First-principles data

DD-RSH-CAM predicts that a Cd atom occupying an As lattice site (Cd_As) in alpha-As2Se3 (4e position, CN = 3 (Se), average neighbour distance 2.42 Å) has a distance from the Cd atom to its nearest neighbour, Se (charge +3) of 2.66 Å, a displacement of the Cd atom from the lattice site (charge +3) of 2.31 Å, a distance from the Cd atom to its nearest neighbour, Se (charge +1) of 2.60 Å, a displacement of the Cd atom from the lattice site (charge +1) of 1.40 Å, a distance from the Cd atom to its nearest neighbour, Se (charge -1) of 2.60 Å and a displacement of the Cd atom from the lattice site (charge -1) of 0.31 Å.